Simulation summary

With MACE-MPA-0 (machine-learned potential), we obtain for TiNb2 [P-3m1, No. 164] (on the lattice of TiW2) a Hill-averaged shear modulus G_H of 32.53 GPa, a Hill-averaged Young's modulus of 93.50 GPa, an elastic stiffness coefficient c11 of 292.2 GPa, an elastic stiffness coefficient c12 of 234.0 GPa, an elastic stiffness coefficient c13 of 228.3 GPa and an elastic stiffness coefficient c33 of 275.5 GPa.
With PBEsol, we obtain for RuNiGe2 [P4/mmm, No. 123] a bulk modulus K of 193 GPa.
With PBEsol, we obtain for rutile GeO2 [P4_2/mnm, No. 136] (+1.5% biaxial strain in the (001) plane, other dimensions held) a strain energy E_s of 5.529 meV/atom and an average in-plane stress (σ_xx + σ_yy)/2 (tensile > 0) of 6.136 GPa.
With PET-OMAD-S (machine-learned potential), we obtain for MgCdO2 [P4/mmm, No. 123] a Hill-averaged shear modulus G_H of 70.12 GPa, a Hill-averaged Young's modulus of 181.9 GPa, a highest phonon frequency at q = 0 for the cell used in the calculation of 503.9 cm-1, a ΔE_mix vs. Fm-3m CdO and Fm-3m MgO of 129.0 meV/atom, a VRH Poisson's ratio of 0.297 and a longitudinal sound velocity v_l (polycrystalline) of 6.327 km s⁻¹.